Simulation summary

- the aqueous oxidation of the Si-Si bond of Si(OH)F2-SiH3 (a cluster model of silicon) by H2O2, 3 further explicit waters, etchant at 1 mol/L, multistep oxidation: PBE0-D3(BJ)/SMD//B3LYP-D4 (remark: this method missed its lab check) overall free-energy barrier ΔG‡ (25 °C, largest climb from the reactants or any earlier minimum) 61.6 kJ mol⁻¹, log10(k$_{Eyring}$/s⁻¹) per bond at 25 °C with 1 mol/L etchant 2.0
- aqueous cleavage of the Ge-H bond of GeH(GeH3)2-H (a cluster model of germanium) by OH⁻ with N(CH3)4⁺, 3 additional explicit water molecules, 1 M preassociated etchant, direct pathway without an adduct, not the lowest pathway found: LC-ωPBE-D3(BJ)/SMD//B3LYP-D4 (remark: this method missed its lab check; ωB97M-V's barriers for Ge and SiGe are far above those from measured etch rates) overall free-energy barrier ΔG‡ (25 °C, largest climb from the reactants or any earlier minimum) 124.2 kJ mol⁻¹
- the aqueous cleavage of the Si-Cl bond of Si(OSiH3)2(OH)-Cl (a cluster model of SiO2 with leftover Cl) by water (helped by HF), 3 further explicit waters, etchant at 1 mol/L, associative path: ωB97M-V/SMD//B3LYP-D4 (remark: this method missed its lab check) overall free-energy barrier ΔG‡ (25 °C, largest climb from the reactants or any earlier minimum) 47.0 kJ mol⁻¹, log10(k$_{Eyring}$/s⁻¹) per bond at 25 °C with 1 mol/L etchant 4.6, log10 of the dilute-limit bimolecular TST rate constant per bond in M⁻¹ s⁻¹ at 25 °C 4.6
- breaking of the Si-O bond in a cluster model of SiO$_2$, Si(OH)$_3$-OSiH$_3$, on reaction with OH⁻ in the aqueous phase, no further explicit waters, etchant at 1 mol/L, associative path: DLPNO-CCSD(T)/CBS//B3LYP-D4 plus ωB97M-V/SMD solvation (remark: this method missed its lab check; with so few waters the separated reactants lie too high, so the etchant seems too reactive) overall free-energy barrier ΔG‡ (25 °C, largest climb from the reactants or any earlier minimum) 56.8 kJ mol⁻¹, log10(k$_{Eyring}$/s⁻¹) per bond at 25 °C with 1 mol/L etchant 2.8
- cleavage of the Si–H bond in the Si(OSiH$_3$)(SiH$_3$)$_2$–H cluster model of native silicon oxide by HF$_2$⁻ in aqueous solution, 3 added explicit waters, c(etchant) = 1 mol/L, along the associative path: r2SCAN-D4/SMD//B3LYP-D4 (remark: this method missed its lab check; rough, as its top isn't a saddle) overall free-energy barrier ΔG‡ (25 °C, largest climb from the reactants or any earlier minimum) 86.7 kJ mol⁻¹, log10(k$_{Eyring}$/s⁻¹) per bond at 25 °C with 1 mol/L etchant -2.4
- Sc-O bond breaking by F⁻(aq) in Sc$_2$O$_3$ modeled as a ScF$_2$(H$_2$O)-OSc(OH)$_2$(H$_2$O) cluster, 3 additional explicit waters, etchant concentration 1 mol/L, via initial coordination of the entering group to the metal: PBE0-D3(BJ)/SMD//B3LYP-D4 (remark: this method missed its lab check; the metal has fewer neighbors than in many solids, so may react far more easily than its film; the metal may hold too few waters; ωB97M-V's barriers on metals are below measured ones; forms with a further bridge, which can be much lower, were left out) overall free-energy barrier ΔG‡ (25 °C, largest climb from the reactants or any earlier minimum) 46.1 kJ mol⁻¹, log10(k$_{Eyring}$/s⁻¹) per bond at 25 °C with 1 mol/L etchant 4.7
- breaking of the Ge-Si bond in a cluster model of SiGe, Ge(GeH$_3$)$_2$(OH)-SiH$_3$, on reaction with OH⁻ in the aqueous phase, 3 added explicit waters, c(etchant) = 1 mol/L, along the associative path: ωB97M-V/SMD//B3LYP-D4 (remark: this method missed its lab check; ωB97M-V's barriers for Ge and SiGe are far above those from measured etch rates) overall free-energy barrier ΔG‡ (25 °C, largest climb from the reactants or any earlier minimum) 87.9 kJ mol⁻¹, log10(k$_{Eyring}$/s⁻¹) per bond at 25 °C with 1 mol/L etchant -2.6, log10 of the dilute-limit bimolecular TST rate constant per bond in M⁻¹ s⁻¹ at 25 °C -2.6
- aqueous reaction SiF$_3$-NHSiH$_3$ + OH⁻ (Si–N scission, SiN_x cluster model), 3 added explicit waters, c(etchant) = 1 mol/L, associative path instead of the lowest path located: PBE0-D3(BJ)/SMD//B3LYP-D4 (remark: this method missed its lab check; ωB97M-V's Si-N barriers are far below those from measured etch rates) overall free-energy barrier ΔG‡ (25 °C, largest climb from the reactants or any earlier minimum) 56.5 kJ mol⁻¹
- aqueous cleavage of the Ti-O bond of Ti(OH)3-OSi(OH)3 (a cluster model of a silicate of Ti) by acid hydrolysis with H3O⁺, 1 M etchant, +3 explicit H2O, hydrolytic cleavage: PBE0-D3(BJ)/SMD//B3LYP-D4 (remark: this method missed its lab check; the metal has fewer neighbors than in many solids, so may react far more easily than its film; the metal may hold too few waters; ωB97M-V's barriers on metals are below measured ones; forms with a further bridge, which can be much lower, were left out) overall free-energy barrier ΔG‡ (25 °C, largest climb from the reactants or any earlier minimum) 39.4 kJ mol⁻¹, log10(k$_{Eyring}$/s⁻¹) per bond at 25 °C with 1 mol/L etchant 5.9
- oxidation of the Ge–Ge bond in the germanium cluster model GeH(GeH$_3$)F–GeH$_3$ by peracetic acid in aqueous solution, 3 extra explicit H2O, [etchant] = 1 M, one-step oxidation, not the lowest path found: r2SCAN-D4/SMD//B3LYP-D4 (remark: this method missed its lab check; ωB97M-V's barriers for Ge and SiGe are far above those from measured etch rates) overall free-energy barrier ΔG‡ (25 °C, largest climb from the reactants or any earlier minimum) 70.9 kJ mol⁻¹
- aqueous-phase silicon–oxygen bond cleavage by F⁻ in hydrogen silsesquioxane modeled as the SiH$_2$(OSiH$_3$)–OSiH$_3$ cluster, 3 added explicit waters, c(etchant) = 1 mol/L, along the associative path: r2SCAN-D4/SMD//B3LYP-D4 (remark: this method missed its lab check; rough, as its top isn't a saddle) overall free-energy barrier ΔG‡ (25 °C, largest climb from the reactants or any earlier minimum) 124.5 kJ mol⁻¹, log10(k$_{Eyring}$/s⁻¹) per bond at 25 °C with 1 mol/L etchant -9.0
- cleavage of the Si–Si bond in the Si cluster model Si(SiH$_3$)F$_2$-SiH$_3$ by HF in water, 6 added explicit waters, c(etchant) = 1 mol/L, associative path instead of the lowest path located: r2SCAN-D4/SMD//B3LYP-D4 (remark: this method missed its lab check) overall free-energy barrier ΔG‡ (25 °C, largest climb from the reactants or any earlier minimum) 74.3 kJ mol⁻¹